Simulation summary

We ran GGA-PBEsol on Mn2Fe2Pt2CoNi (Pc) ((2,2) superlattice) and found that its formation energy from the elements is 0.1 eV/atom.